DFT results

| Crystal | Symmetry | Method | Remark | Result |
|---|---|---|---|---|
| Al$_{5}$PAs$_{2}$Sb$_{2}$ | Imm2 | PET-OMat-S (machine-learned potential) | without LO-TO splitting | highest Γ-point phonon frequency 403 cm⁻¹ |
| CaZnO$_{2}$ (calcium zinc oxide) | P$\bar{4}$m2 | WC | - | directionally averaged hole effective mass (harmonic mean) 3.397 m₀ |